Computed values

We ran r2SCAN+rVV10 on polar orthorhombic HfO2 (space group 29) with cation-site La at 6.25% and compensating O vacancies on 1.56% of the O sublattice (coherent with the (001) plane of the polar phase at -1% biaxial strain, in its own most stable orientation, one SQS supercell (Hf30La2O63)) (remark: not checked against measurements) and found that its shortest lattice parameter of the pseudocubic cell is 4.993 Å, its intermediate edge length of the pseudocubic cell is 5.124 Å and its largest pseudocubic lattice parameter is 5.211 Å.

When Y:ZrO2 in the antipolar Pbca phase, 12.5 cation% Y, with compensating V_O on 3.12% of O sites (coherent with the (111) plane of the polar phase at -2% biaxial strain, in its own most stable orientation, one SQS supercell (Zr28Y4O62)) is calculated with r2SCAN+rVV10 (remark: not checked against measurements), the shortest lattice parameter of the pseudocubic cell is 5.081 Å, the intermediate edge length of the pseudocubic cell is 5.117 Å and the largest pseudocubic lattice parameter is 5.206 Å.

We ran r2SCAN+rVV10 on non-polar orthorhombic (Pbcn) ZrO2 with Se on 3.12% of the anion sites (no applied stress or strain, modeled with a Zr32O62Se2 cell) (remark: not checked against measurements) and found that its shortest lattice parameter of the pseudocubic cell is 5.074 Å, its intermediate edge length of the pseudocubic cell is 5.223 Å and its largest pseudocubic lattice parameter is 5.648 Å.

When polar orthorhombic ZrO2 (space group 29) with cation-site Ba at 6.25% and compensating O vacancies on 3.12% of the O sublattice (coherent with the (111) plane of the polar phase at +2% biaxial strain, in its own most stable orientation, one SQS supercell (Zr30Ba2O62)) is calculated with DFT-r2SCAN (remark: not checked against measurements; the best-oriented polar phase is strongly distorted), the shortest lattice parameter of the pseudocubic cell is 5.125 Å, the intermediate edge length of the pseudocubic cell is 5.197 Å and the largest pseudocubic lattice parameter is 5.323 Å.

We ran r2SCAN+rVV10 on co-substituted orthorhombic HfO2 (space group Pbcn, No. 60) with cation-site occupancies of 3.12% La and 3.12% Y and 1.56% of the O sublattice unoccupied to balance the charge (cell and ions relaxed to zero stress, single Hf30LaYO63 SQS cell) (remark: not checked against measurements) and found that its shortest lattice parameter of the pseudocubic cell is 4.953 Å, its intermediate edge length of the pseudocubic cell is 5.212 Å and its largest pseudocubic lattice parameter is 5.667 Å.

When non-polar orthorhombic (Pbcn) HfO2 with La on 12.5% of the cation sites and compensating vacancies on 3.12% of the O sites, with the dopants filling adjacent cation planes in turn, normal to the polar phase's c axis (no applied stress or strain, modeled with a Hf28La4O62 cell) is calculated with r2SCAN+rVV10 (remark: not checked against measurements), the shortest lattice parameter of the pseudocubic cell is 5.016 Å, the intermediate edge length of the pseudocubic cell is 5.224 Å and the largest pseudocubic lattice parameter is 5.572 Å.

When lanthanum- and hydrogen-doped tetragonal HfO2 (space group P42/nmc) with La on 3.12% of the cation sites and H on 1.56% of the anion sites (cell and ions relaxed to zero stress, single Hf31LaO63H SQS cell) is calculated with DFT-PBEsol (remark: not checked against measurements), the shortest lattice parameter of the pseudocubic cell is 5.069 Å, the intermediate edge length of the pseudocubic cell is 5.070 Å and the largest pseudocubic lattice parameter is 5.186 Å.